{"compound": "Rb2Hg2PdBr8", "space_group": "C2/m", "method": "r2SCAN+rVV10", "average volume of rubidium atoms by Bader partitioning [Å^3]": 27.4, "average volume of mercury atoms by Bader partitioning [Å^3]": 24.1, "average volume of palladium atoms by Bader partitioning [Å^3]": 19.8, "average volume of bromine atoms by Bader partitioning [Å^3]": 35.2}
{"compound": "Sc4NiGa12", "space_group": "Im-3m", "method": "DFT (r2SCAN)", "average volume of scandium atoms by Bader partitioning [Å^3]": 11.6, "average volume of nickel atoms by Bader partitioning [Å^3]": 14.4, "average volume of gallium atoms by Bader partitioning [Å^3]": 18.4}